Simulation summary

Compound & Symmetry & Theory & Mass per unit volume [g/cm^3] & Mean distance to the closest neighbouring atom [Å] & Lattice parameter along the a axis [Å] & b lattice parameter [Å] & c [Å] & Average distance from the Pb site to its 4 nearest neighbors [Å] \\
\hline
orthorhombic PbSi$_{4}$ & Imm2 & r2SCAN meta-GGA & 4.544 & 2.404 & 4.030 & 20.30 & 5.709 & 2.629 \\